First-principles data

Calculations on cubic perovskite SrTaO3 with r2SCAN yield a width of the transparency window above the lowest plasmon of 1.83 eV, an energy width of the hyperbolic regime of 0.00 eV, a CIE 1976 a,b chroma of 42, a lightness index L* of 62, an a* of 14 and a b* value of 39. With r2SCAN, we obtain for Ca3Sc2S5 [R-3m, no. 166] a width of the transparency window above the lowest plasmon of 0.00 eV, an energy width of the hyperbolic regime of 0.70 eV, a CIE 1976 a,b chroma of 31, a lightness index L* of 46, an a* of 25 and a b* value of 18. Calculations on TiOF [P4/mmm] with r2SCAN yield a width of the transparency window above the lowest plasmon of 2.00 eV, an energy width of the hyperbolic regime of 0.70 eV, a CIE 1976 a,b chroma of 31, a lightness index L* of 75, an a* of 3 and a b* value of 31. With r2SCAN, we obtain for In3SnO6 [R3, no. 146] a width of the transparency window above the lowest plasmon of 3.08 eV, an energy width of the hyperbolic regime of 0.00 eV, a CIE 1976 a,b chroma of 21, a lightness index L* of 15, an a* of 10 and a b* value of -19. Calculations on BaNiH3 [Pm-3m, no. 221] with r2SCAN yield a width of the transparency window above the lowest plasmon of 0.00 eV, a CIE 1976 a,b chroma of 6, a lightness index L* of 53, an a* of 6, a b* value of 1 and a smallest principal plasma frequency ħω_p of 2.80 eV. With r2SCAN, we obtain for Sc3ZrTiN5 [R3m, no. 160] a width of the transparency window above the lowest plasmon of 0.00 eV, an energy width of the hyperbolic regime of 0.00 eV, a CIE 1976 a,b chroma of 19, a lightness index L* of 44, an a* of 18 and a b* value of -7. With r2SCAN, we obtain for La3B15H2 [I4/mmm] a width of the transparency window above the lowest plasmon of 0.00 eV, an energy width of the hyperbolic regime of 0.00 eV, a CIE 1976 a,b chroma of 14, a lightness index L* of 53, an a* of -10 and a b* value of -9. With r2SCAN, we obtain for rock-salt ThN a width of the transparency window above the lowest plasmon of 0.00 eV, an energy width of the hyperbolic regime of 0.00 eV, a CIE 1976 a,b chroma of 49, a lightness index L* of 80, an a* of -7 and a b* value of 49. With r2SCAN, we obtain for Ac4SbS3 [I4/mmm] a width of the transparency window above the lowest plasmon of 0.03 eV, an energy width of the hyperbolic regime of 0.00 eV, a CIE 1976 a,b chroma of 16, a lightness index L* of 39, an a* of 12 and a b* value of -10. Calculations on Pt3Ga2Al4 [P-3m1, no. 164] with r2SCAN yield a width of the transparency window above the lowest plasmon of 0.00 eV, an energy width of the hyperbolic regime of 0.00 eV, a CIE 1976 a,b chroma of 25, a lightness index L* of 93, an a* of -7 and a b* value of 24. Calculations on Zr3Al3C5 [P6_3/mmc, no. 194] with r2SCAN+rVV10 yield a width of the transparency window above the lowest plasmon of 0.13 eV, an energy width of the hyperbolic regime of 0.73 eV, a CIE 1976 a,b chroma of 9, a lightness index L* of 59, an a* of 6 and a b* value of -7. Calculations on InGaVO4 [R3m] with r2SCAN yield a width of the transparency window above the lowest plasmon of 0.61 eV, an energy width of the hyperbolic regime of 0.00 eV, a CIE 1976 a,b chroma of 47, a lightness index L* of 59, an a* of -2 and a b* value of 47. Calculations on SrCaNb2O6 [Pmn2_1, no. 31] with r2SCAN yield a width of the transparency window above the lowest plasmon of 2.71 eV, an energy width of the hyperbolic regime of 0.00 eV, a CIE 1976 a,b chroma of 65, a lightness index L* of 46, an a* of 53 and a b* value of 37. With r2SCAN, we obtain for Sc2AlO4 [Fd-3m, no. 227] a width of the transparency window above the lowest plasmon of 0.28 eV, an energy width of the hyperbolic regime of 0.00 eV, a CIE 1976 a,b chroma of 4, a lightness index L* of 26, an a* of 0.00 and a b* value of 4. Calculations on Mg4B2O3 [P-3m1, no. 164] with r2SCAN yield a width of the transparency window above the lowest plasmon of 0.35 eV, an energy width of the hyperbolic regime of 0.78 eV, a CIE 1976 a,b chroma of 9, a lightness index L* of 57, an a* of -9 and a b* value of -3. With r2SCAN, we obtain for Li2MgGa [P4/nmm, no. 129] a width of the transparency window above the lowest plasmon of 0.00 eV, an energy width of the hyperbolic regime of 0.00 eV, a CIE 1976 a,b chroma of 26, a lightness index L* of 73, an a* of -13 and a b* value of -22. With r2SCAN, we obtain for Li3CaHf12N16 [Im-3m, no. 229] a width of the transparency window above the lowest plasmon of 0.25 eV, an energy width of the hyperbolic regime of 0.00 eV, a CIE 1976 a,b chroma of 10, a lightness index L* of 38, an a* of 1 and a b* value of -10. Calculations on Na3SnBi2 [Pmma, no. 51] with r2SCAN+rVV10 yield a width of the transparency window above the lowest plasmon of 0.13 eV, an energy width of the hyperbolic regime of 1.47 eV, a CIE 1976 a,b chroma of 2, a lightness index L* of 87, an a* of 0.00 and a b* value of -2. With r2SCAN, we obtain for Cu3GaS4 [P2221] a width of the transparency window above the lowest plasmon of 0.61 eV, an energy width of the hyperbolic regime of 0.00 eV, a CIE 1976 a,b chroma of 22, a lightness index L* of 31, an a* of -2 and a b* value of -22. Calculations on Na4Li8Sn3P [Pm-3m, no. 221] with r2SCAN yield a width of the transparency window above the lowest plasmon of 0.00 eV, an energy width of the hyperbolic regime of 0.00 eV, a CIE 1976 a,b chroma of 32, a lightness index L* of 40, an a* of 7 and a b* value of -31. Calculations on rutile WO2 [P4_2/mnm, no. 136] with r2SCAN yield a width of the transparency window above the lowest plasmon of 0.47 eV, an energy width of the hyperbolic regime of 0.87 eV, a CIE 1976 a,b chroma of 13, a lightness index L* of 84, an a* of 0.00 and a b* value of 13. With r2SCAN+rVV10, we obtain for Sr15LaBi12Br4 [Im-3m] a width of the transparency window above the lowest plasmon of 0.00 eV, an energy width of the hyperbolic regime of 0.00 eV, a CIE 1976 a,b chroma of 12, a lightness index L* of 47, an a* of -1 and a b* value of -12. With r2SCAN, we obtain for InAl2S4 [Fd-3m, no. 227] a width of the transparency window above the lowest plasmon of 0.65 eV, an energy width of the hyperbolic regime of 0.00 eV, a CIE 1976 a,b chroma of 10, a lightness index L* of 43, an a* of -4 and a b* value of -9. Calculations on La3PS2 [Immm, no. 71] with r2SCAN yield a width of the transparency window above the lowest plasmon of 0.15 eV, an energy width of the hyperbolic regime of 0.00 eV, a CIE 1976 a,b chroma of 21, a lightness index L* of 43, an a* of -9 and a b* value of -19. Calculations on Sc3HfN4 [Pm-3m, no. 221] with r2SCAN yield a width of the transparency window above the lowest plasmon of 0.73 eV, an energy width of the hyperbolic regime of 0.00 eV, a CIE 1976 a,b chroma of 31, a lightness index L* of 35, an a* of -1 and a b* value of -31. With r2SCAN, we obtain for ScZr6N8 [Fm-3m] a width of the transparency window above the lowest plasmon of 0.00 eV, an energy width of the hyperbolic regime of 0.00 eV, a CIE 1976 a,b chroma of 27, a lightness index L* of 44, an a* of 21 and a b* value of -17. With r2SCAN, we obtain for Rb12WO6 [R-3] a width of the transparency window above the lowest plasmon of 2.75 eV, an energy width of the hyperbolic regime of 0.00 eV, a CIE 1976 a,b chroma of 37, a lightness index L* of 31, an a* of 29 and a b* value of 22. With r2SCAN, we obtain for CaPtBi [F-43m, no. 216] a width of the transparency window above the lowest plasmon of 0.00 eV, an energy width of the hyperbolic regime of 0.00 eV, a CIE 1976 a,b chroma of 14, a lightness index L* of 62, an a* of 2 and a b* value of -14. Calculations on AlTi2O4 [Fd-3m] with r2SCAN yield a width of the transparency window above the lowest plasmon of 0.00 eV, a CIE 1976 a,b chroma of 58, a lightness index L* of 71, an a* of -3, a b* value of 57 and a smallest principal plasma frequency ħω_p of 1.35 eV. Calculations on BaLaSn2O6 [R32] with r2SCAN+rVV10 yield a width of the transparency window above the lowest plasmon of 3.19 eV, an energy width of the hyperbolic regime of 0.00 eV, a CIE 1976 a,b chroma of 18, a lightness index L* of 23, an a* of -3 and a b* value of -17. Calculations on LiMoO3 [R3c] with r2SCAN yield a width of the transparency window above the lowest plasmon of 1.21 eV, an energy width of the hyperbolic regime of 0.01 eV, a CIE 1976 a,b chroma of 42, a lightness index L* of 41, an a* of 41 and a b* value of 7. With r2SCAN, we obtain for Ba2SrC6F5 [P6_3/mmc, no. 194] a width of the transparency window above the lowest plasmon of 1.50 eV, an energy width of the hyperbolic regime of 1.86 eV, a CIE 1976 a,b chroma of 74, a lightness index L* of 58, an a* of 37 and a b* value of 64.